Computed values

We ran optB88-vdW//rev-vdW-DF2 on the reaction MoCp2Cl2* → Mo(cyclo[CCHCHCHCH])CpCl2* + H* on Mo(110) precovered with 6.8 Cl per nm² (1.75 nm² cell) (remark: the same calculation in rev-vdW-DF2 missed its lab check on clean surfaces' barriers; any barrier to entering the layer is left out) and found that its energy of the transition state relative to the gas-phase reactant is -0.86 eV.

When the surface reaction HCOOH* → HCO* + OH* on the (0001) facet of Ru precovered with 1.3 1,3-CHD nm⁻² (1.59 nm² cell, chd: 1,3-cyclohexadiene) is calculated with optB88-vdW//rev-vdW-DF2 (remark: the same calculation in rev-vdW-DF2 missed its lab check on clean surfaces' barriers; the search may have missed a lower arrangement of the layer; any barrier to entering the layer is left out), the energy of the transition state relative to the gas-phase reactant is -0.68 eV.

When the elementary step SiH₃N(CH₃)₂* → SiH₂N(CH₃)₂* + H* on CoSi₂(111) (Si termination) with N,N'-diisopropylacetamidinate pre-adsorbed at 1.3 per nm² (1.49 nm² cell, iPr-amd: N,N'-diisopropylacetamidinate) is calculated with r2SCAN+rVV10//rev-vdW-DF2 (remark: the same calculation in rev-vdW-DF2 missed its lab check on clean surfaces' barriers; any barrier to entering the layer is left out), the energy of the transition state relative to the gas-phase reactant is -0.01 eV.

When RhH(PF₃)₄* → Rh(PF₃)₄* + H* on Rh(111) already carrying 7.6 × 10¹⁴ O adatoms/cm² (surface cell area 1.57 nm²) is calculated with RPBE//rev-vdW-DF2 (remark: the layer has a lower arrangement that the search missed; the search may have missed a lower arrangement of the layer), the energy of the transition state relative to the gas-phase reactant is 1.98 eV.

We ran optB88-vdW//rev-vdW-DF2 on the reaction Ti(C6H6)2* → Ti(cyclo[CCHCHCHCHCH])(C6H6)* + H* on Si-terminated C54-TiSi2(111) precovered with 13.2 H per nm² (surface cell area 1.82 nm²) (remark: the same calculation in rev-vdW-DF2 missed its lab check on clean surfaces' barriers; the layer has a lower arrangement that the search missed; the surface itself rearranges; counts from the reactant's rearranged layer; the search may have missed a lower arrangement of the layer; may include a further rebuilding of the surface; any barrier to entering the layer is left out) and found that its energy of the transition state relative to the gas-phase reactant is 0.08 eV.

We ran r2SCAN+rVV10//rev-vdW-DF2 on the reaction Ir(EtCp)(CO)2* → Ir(cyclo[C(CHCH3)CHCHCHCH])(CO)2* + H* on Ir(111) precovered with 5.6 CO per nm² (1.61 nm² cell) (remark: the same calculation in rev-vdW-DF2 missed its lab check on clean surfaces' barriers; any barrier to entering the layer is left out) and found that its energy of the transition state relative to the gas-phase reactant is -2.53 eV.